tetragonal In<sub>4</sub>BiSb<sub>2</sub>Se (space group I-42m)
functional: DFT-LDA
remark: without LO-TO splitting
top zone-centre optical mode: 174 cm⁻¹

Au2GeSSe2 (space group Imm2)
functional: PET-MAD-S 1.6 (machine-learned potential)
remark: without LO-TO splitting
top zone-centre optical mode: 292 cm⁻¹

orthorhombic Cd<sub>5</sub>Hg<sub>2</sub>S<sub>6</sub>Se (space group Imm2), +2% strain applied along the [100] axis
functional: GGA-PBEsol
remark: without LO-TO splitting
top zone-centre optical mode: 277 cm⁻¹

monoclinic Zr<sub>2</sub>TaMo<sub>3</sub> (space group P2/m)
functional: SevenNet-0 (machine-learned potential)
remark: without LO-TO splitting
top zone-centre optical mode: 201 cm⁻¹